At the DFT-r2SCAN level, the NbRhIr2(001) surface [P4/mmm, tetragonal] (top layer 2 Ir, then NbRh) shows a work function Φ of 4.96 eV.